With PBEsol, we obtain for LaRuGaN (space group P4/nmm) a density of 8.04 g/cm³, a decomposition energy ΔEd (compound minus competing phases) of 153 meV atom⁻¹ and an electronic DOS g(EF) of 0.54 per eV per atom.

Calculations on a (100)-oriented surface of K₂PbSnI₂Cl₄ (space group P2₁/c) with r2SCAN+rVV10 yield an ionization potential (IP) of 5.39 eV.

With r2SCAN+U+rVV10, we obtain for Co5Ta2Si2O14 (space group P-1) a heat of formation of -2.28 eV per atom.

With r2SCAN, we obtain for a (120)-oriented surface of Be₂SnSiAs₄ (space group Pc) a surface energy per unit area of 0.76 J/m^2.